Simulation summary

DFT-HSE06 run on Ba3CaPu2O9 (P-3m1) finished: computed bandgap = 3.02 eV
DFT-r2SCAN run on yttrium zirconium nickel phosphide YZrNi2P2 (P63/mmc, hexagonal) finished: mean Y Bader volume = 14.5 Å3, mean Zr Bader volume = 12.9 Å3, mean Ni Bader volume = 14.0 Å3, mean P Bader volume = 19.5 Å3